We ran r2SCAN on PbHgSe₂ [R3̄m, No. 166] and found that its lattice constant a is 4.239 Å, its lattice constant c is 20.41 Å, its density is 8.874 g/cm³ and its mean distance to the nearest neighbour is 2.945 Å.
When ordered Sn₀.₅Si₀.₅C [R3m, No. 160] (+0.8% biaxial strain in the (0001) plane) is calculated with PET-OMAD-S (machine-learned potential), the lowest optical phonon at the zone centre (negative if imaginary) is 169.6 cm⁻¹.